Computed values

RuAl₂ (space group I4/mmm, No. 139), under 10 GPa / TPSS / volume: 13 Å^3/atom
Sc3InN4 (space group C2/m), C2/m order with 46% unlike pairs / DFT (PBEsol) / E_form: -1.5 eV per atom
LiMg (space group P6̄m2, No. 187), -1.5% isotropic strain within the (101̄0) plane / CHGNet 0.3.0 (machine-learned potential) (remark: without LO-TO splitting) / top zone-centre optical mode: 295 1/cm
ordered Hf₀.₇₅Zr₀.₂₅S₂ (space group P2/m, No. 10) / PBE+D3(BJ) (remark: doubtful) / electron effective mass m*: 0.55 m₀